a-InGaZnO4 (cooling rate 270 K/ps), O atom (bonded to 1 In, 2 Ga and 1 Zn at 1.95 to 2.23 Å), undefected host, quenched structure no. 4 | LAK on r²SCAN geometries (remark: such values missed their lab check; a learned potential made the glass) | ¹⁷O quadrupolar coupling constant C_Q -1.42 MHz